Computed values

Si$_{22}$C$_{22}$O$_{33}$H$_{66}$ supercell representing low-k OSG (SiCOH) with one terminal methyl per Si, reaction Si-O + H2S → Si-SH + H-O of one molecule with one Si-O bond, attack on Si bonded to 3 O and 1 C, cleaving one typical 1.61 Å bond to O that bridges 2 Si at 149° | r²SCAN+rVV10 (remark: the glass is a bond-switching model; rough, as the saddle's unstable mode wasn't resolved; a higher saddle may lie on the way) | zero-point energy (ZPE) contribution to the transition state energy, referenced to the isolated molecule and the empty glass 0.12 eV
gas-phase protolysis SiH(N(CH3)2)3 + CH3SH → SiH(N(CH3)2)2(SCH3) + HN(CH3)2 | transition-state theory with Eckart tunneling on ωB97M-V//ωB97X-D3(BJ) (remark: this method missed its lab check on rates; part of the path wasn't followed, so the barrier may be higher) | log₁₀ of the second-order rate constant (cm³ molecule⁻¹ s⁻¹) in the infinite-pressure limit at 100 °C -25.7 | log₁₀ of the second-order rate constant (cm³ molecule⁻¹ s⁻¹) in the infinite-pressure limit at 200 °C -23.5 | log₁₀ of the second-order rate constant (cm³ molecule⁻¹ s⁻¹) in the infinite-pressure limit at 300 °C -22.1 | log₁₀ of the second-order rate constant (cm³ molecule⁻¹ s⁻¹) in the infinite-pressure limit at 400 °C -21.0
a layer of atomic N on the Al-terminated NiAl(100) surface, 4.5 N atoms/nm² | RPBE on rescaled rev-vdW-DF2 geometries (remark: the same calculation in rev-vdW-DF2 missed its lab check on pure metals; the clean slab may be magnetic) | ⟨E$_{ads}$⟩ per N, reference NH$_3$(g) − 3/2 H$_2$(g), negative if exothermic -0.05 eV
diffusion of Co along the fcc Ir Σ5 (310)[001] symmetric tilt GB | DFT (PBEsol) (remark: the same calculation in r2SCAN missed its lab check) | energy of the segregated solute minus that at its most stable site in bulk Ir -0.17 eV
surface reaction ZrF$_4$* + AlH$_2$* → AlH$_2$F* + ZrF$_3$* on Al-terminated D0_23-ZrAl$_3$(110) | rev-vdW-DF2 (remark: this method missed its lab check) | activation barrier with respect to the separately adsorbed reactants 0.76 eV
a single Nb adatom at a close-packed step of Cu(100) | r²SCAN+rVV10 (remark: this method missed its lab check on metal adatoms; functionals disagree on its spin; one such structure, met by chance) | adsorption energy from the isolated gas-phase atom, surface-incorporated or rearranged configuration -4.741 eV
alpha-Al$_2$O$_3$ (space group R$\bar{3}$c, #167), carbon on the oxygen site next to gallium on the aluminum site, charge -1, spin 1/2, about C1 symmetry, nucleus: O with 4 Al at 1.86 to 1.96 Å, 2.7 Å from the atom with the most spin, mean of 2 alike | PBEsol on HSE06 geometries | isotropic ¹⁷O hyperfine constant A$_{iso}$ -28.3 MHz | A$_{dip}$(¹⁷O) (A∥ = A$_{iso}$ + 2A_dip) -6.58 MHz | ¹⁷O quadrupole coupling constant 2.18 MHz | spin-up minus spin-down electron count in the atom's Voronoi cell 0.046 electrons
protonolysis reaction GaF$_3$ + HN(CH$_3$)$_2$ → Ga(N(CH$_3$)$_2$)F$_2$ + HF in the gas phase | collision-limit rate theory on ωB97M-V//ωB97X-D3(BJ) (remark: this method missed its lab check on rates; no saddle was found, and the real rate may be far lower; the pair may be trapped as a complex) | log10 of an upper limit on the rate constant (cm³ molecule⁻¹ s⁻¹) at 100 °C in the high-pressure limit -13.1 | log10 of an upper limit on the rate constant (cm³ molecule⁻¹ s⁻¹) at 200 °C in the high-pressure limit -12.5 | log10 of an upper limit on the rate constant (cm³ molecule⁻¹ s⁻¹) at 300 °C in the high-pressure limit -12.0 | log10 of an upper limit on the rate constant (cm³ molecule⁻¹ s⁻¹) at 400 °C in the high-pressure limit -11.7
ordered Hf$_{0.5}$Zr$_{0.5}$O$_2$ (space group Pc, #7), fluorine on the oxygen site next to tungsten on the hafnium site, polar orthorhombic phase, Hf and Zr in alternate (001) planes, charge +1, spin 1, on the O site with 2 Hf and 1 Zr at a mean 2.11 Å, about C1 symmetry, nucleus: Hf with 7 O at 2.05 to 2.26 Å, 3.48 Å from the atom with the most spin | r²SCAN on HSE06 geometries | spin-up minus spin-down electron count in the atom's Voronoi cell 0.005 electrons
amorphous Si$_2$N$_2$O (NH$_2$: 1.7 nm⁻², OH: 3.4 nm⁻², NH: 3.4 nm⁻²), surface Si atom (bonded to O and 2 N, and to O of the adsorbate; 1.9 Å below the adsorbate-free surface's top heavy atom) beside adsorbed atomic O, coverage = 0.85/nm2 | r²SCAN+rVV10 (remark: one small patch, and a learned potential made the glass; the surface is metastable, as it has a lower form; a bond of the surface opens) | Si–O bond length 1.63 Å | shortest Si–N bond length 1.67 Å | longest Si-N bond distance 1.75 Å | r(Si_surf–O_ads) 1.67 Å
α-AlF$_3$(01$\bar{1}$2) with one extra AlF$_3$ formula unit, ligand transfer F* + BCl3 → Cl* + BFCl2, which hands Cl to the added Al atom (originally bonded to 5 F; already with 1 Cl in place of as many F), A = 1.92 nm² per surface cell | HSE06-D3(BJ)//r²SCAN+rVV10 (remark: r2SCAN+rVV10 missed its lab check on barriers; a higher saddle may lie on the way; the barrier may be largely the molecule's release from another site; the saddle may be that of another motion) | activation barrier relative to the adsorbed state 1.45 eV | transition-state energy vs. reactants at infinite separation 0.42 eV | reverse reaction barrier with the products still adsorbed 1.09 eV | overall barrier height with desorption, max(E$_j$ − E$_i$) for state j after state i 1.45 eV
ordered Mg$_{0.5}$Zn$_{0.5}$Se (space group P$\bar{4}$m2, #115), iron on the zinc site, atomically ordered alloy | r²SCAN+rVV10 | unpaired electron count at charge +1 5 | unpaired electron count at charge 0 4 | μ_Fe in the PAW sphere at defect charge state q = +1 3.74 μ_B | μ_Fe in the PAW sphere at defect charge state q = 0 3.45 μ_B
a Ge dangling bond (backed by three Ge) with P in place of the Ge near the interface of GeO2 on Ge(001), 1.4 Å into the Ge from interface 2 | DFT (r2SCAN) (remark: one site in one model; shallow levels aren't counted) | stable charge state throughout the Ge band gap 0.00 e
the reaction Ru(acac)3* → Ru(acac)2* + acac* on Ru(10-15) precovered with 5.9 Al per nm², 1.69 nm² cell, acac: acetylacetonate | harmonic transition-state theory on RPBE//rev-vdW-DF2 (remark: a lower path, on which other bonds change too, may exist; may be too fast, as any rise to the separated fragments isn't counted) | log10 of the reactive sticking coefficient at 300 °C -25.8
gas-phase dissociative electron attachment e⁻ + ZrCl3(hmds) → ZrCl2(hmds)⁻ + Cl, hmds: bis(trimethylsilyl)amido | ωB97M-V//ωB97X-D3(BJ) (remark: not checked against measurements) | thermochemical threshold E$_{th}$(0 K) 3.88 eV
amorphous In-Ga-Zn oxide (In:Ga:Zn = 5:1:6), O atom (of those within 4 Å) whose 1s level changes most at an O vacancy (charge 0) | LAK on r²SCAN geometries (remark: such values missed their lab check; a learned potential made the glass; some sites may ionize in a larger cell; some sites include a lasting rearrangement of the glass) | average magnitude of C_Q = e²qQ/h for ¹⁷O over the 5 sites with a bonding environment of 1 In and 3 Zn 2.55 MHz
Al(C2H5)Cl adsorbed on Al-terminated Ni2Al3(10-11) | rev-vdW-DF2 | net charge of the adsorbed species by Bader analysis -0.45 e | ΔΦ upon adsorption (1 adsorbate per 1.21 nm²) 0.25 eV | highest-frequency harmonic mode of the adsorbate 2973 1/cm
bare hexagonal La2O3(0001), surface O atom (bonded to H and 3 La; donating an H bond to Cl; 0.4 Å above the adsorbate-free surface's top heavy atom) beside reacted HCl (split into Cl (on La) and H (on O)), coverage 0.83 per nm² | PBEsol ΔSCF on r²SCAN+rVV10 geometries (remark: its lab check passed, but had no case like this; other products may be lower; a little less sure, as it converged slowly) | O 1s BE (vs. E$_{vac}$ of the adsorbate-free surface, one-point calibration to experiment) 535.72 eV
adsorbate-free β-Si$_3$N$_4$(0001), N atom (bonded to 2 C and Sn; N-C 1.37 to 1.46 Å, N-Sn 2.10 Å) of intact adsorbed Sn(NMe2)4, coverage = 0.67/nm2 | PBEsol ΔSCF on r²SCAN+rVV10 geometries (remark: not checked against measurements; the surface is metastable, as it has a lower form) | N 1s CLS w.r.t. N coordinated to 2 C and 1 Sn in a free Sn(NMe2)4 molecule 1.12 eV
non-crystalline HfAl$_2$O$_5$, reaction Al-O + H2 → Al-H + H-O of one molecule with one Al-O bond, at one 1.79 Å bond picked as typical, with the attacked Al bonded to 4 O, and the leaving O to 2 Al and 2 Hf at angles of 107°, 109° and 110° to the bond, before the molecule comes | r²SCAN+rVV10 (remark: a learned potential made the glass) | QTAIM charge of the attacked Al center 2.48 e | Bader charge on the leaving O atom -1.57 e
diamond cubic Si, substitutional gold next to substitutional indium, charge +1, spin 1/2, about Cs symmetry, nucleus: In with 3 Si at 2.54 to 2.55 Å and 1 Au at 2.73 Å, part of the defect, 4.03 Å from the atom with the most spin | r²SCAN on HSE06 geometries | spin-up minus spin-down electron count in the atom's Voronoi cell 0.012 electrons
interstitial H in a non-crystalline In-Ga-Sn mixed oxide (In:Ga:Sn = 1:1:1 by moles of metal) | DD-PBE0 (remark: a learned potential made the glass; leaves out levels buried in the valence band) | standard deviation among sites of the filled Kohn-Sham level of hydrogen, charge state -1 0.27 eV
wurtzite AlN, zinc on the aluminum site next to a hydrogen interstitial, total magnetic moment 0 μB for q = 0 and 1 μB for q = -1, metastable configuration at q = 0 | hybrid DFT (HSE06) (remark: one charge is never the lowest (negative U)) | ΔQ (0/-1) 4.78 amu^½ Å | maximum ionic displacement between the 0 and -1 charge states 1.56 Å
monoclinic HfO2 (space group P21/c), Sn on Hf's site next to interstitial Li, net spin 1 μB at charge 0 and 0 μB at charge -1, in a metastable form at charge 0 | DFT (r2SCAN) (remark: one charge is never the lowest (negative U); such values missed their lab check) | reorganisation energy λ for q = 0, starting at the q = -1 equilibrium geometry 1.10 eV | Huang–Rhys factor in charge state 0, starting from the geometry of charge state -1 23 | ħΩ (charge 0, 0/-1 configuration coordinate) 41 meV | reorganisation energy λ for q = -1, starting at the q = 0 equilibrium geometry 1.02 eV | Huang–Rhys factor in charge state -1, starting from the geometry of charge state 0 22 | ħΩ (charge -1, 0/-1 configuration coordinate) 39 meV